Ir₂Sm₃Si₂ [Cmcm] was studied in r2SCAN meta-GGA, where its mean Bader basin volume (Sm) equals 18.9 Å³, its mean Bader basin volume (Ir) equals 27.5 Å³ and its mean Bader basin volume (Si) equals 16.8 Å³. Within r2SCAN+rVV10, NdTeCl [P4/nmm] is found to have a mean Bader basin volume (Nd) of 19.6 Å³, a mean Bader basin volume (Te) of 38.6 Å³ and a mean Bader basin volume (Cl) of 23.0 Å³. ZnSrSi₂ [Pnma] was studied in r2SCAN meta-GGA, where its mean Bader basin volume (Sr) equals 18.4 Å³, its mean Bader basin volume (Zn) equals 16.9 Å³ and its mean Bader basin volume (Si) equals 23.4 Å³. Within r2SCAN meta-GGA, AsPO₅ [P2₁2₁2₁] is found to have a mean Bader basin volume (As) of 5.5 Å³, a mean Bader basin volume (P) of 2.7 Å³ and a mean Bader basin volume (O) of 13.5 Å³. RuV₈ [I4/mmm] was studied in r2SCAN meta-GGA, where its mean Bader basin volume (V) equals 12.4 Å³ and its mean Bader basin volume (Ru) equals 19.1 Å³. Co2AuTa4Se12 [C2/m] was studied in r2SCAN+rVV10, where its mean Bader basin volume (Co) equals 11.2 Å³, its mean Bader basin volume (Au) equals 21.4 Å³, its mean Bader basin volume (Ta) equals 13.1 Å³ and its mean Bader basin volume (Se) equals 26.0 Å³. Within r2SCAN+U, WNbCaO₆ [Pc] is found to have a mean Bader basin volume (Ca) of 11.3 Å³, a mean Bader basin volume (Nb) of 9.4 Å³, a mean Bader basin volume (W) of 9.9 Å³ and a mean Bader basin volume (O) of 13.8 Å³. GaIrRhFe [F4̄3m] was studied in r2SCAN meta-GGA, where its mean Bader basin volume (Fe) equals 9.6 Å³, its mean Bader basin volume (Rh) equals 15.7 Å³, its mean Bader basin volume (Ir) equals 18.6 Å³ and its mean Bader basin volume (Ga) equals 10.4 Å³. Within r2SCAN+U, Mn(SO4)2 [R3] is found to have a mean Bader basin volume (Mn) of 7.0 Å³, a mean Bader basin volume (S) of 3.6 Å³ and a mean Bader basin volume (O) of 14.4 Å³. Within r2SCAN meta-GGA, VPd2Pt5 [Pbam] is found to have a mean Bader basin volume (V) of 9.2 Å³, a mean Bader basin volume (Pd) of 14.0 Å³ and a mean Bader basin volume (Pt) of 16.4 Å³. InAu₄Pd [C2/m] was studied in r2SCAN meta-GGA, where its mean Bader basin volume (Pd) equals 16.2 Å³, its mean Bader basin volume (Au) equals 18.5 Å³ and its mean Bader basin volume (In) equals 14.9 Å³. La4CoCu3 [Pmm2] was studied in r2SCAN meta-GGA, where its mean Bader basin volume (La) equals 25.8 Å³, its mean Bader basin volume (Co) equals 22.9 Å³ and its mean Bader basin volume (Cu) equals 23.2 Å³.